Computed values

* F₂TeTh (space group Pmmn, No. 59): HSE (remark: doubtful) hole effective mass (harmonic mean over directions) 0.489 m₀
* MgTe₃Zn₂ (space group Imm2, No. 44): HSE average volume per atom 30.5 A^3/atom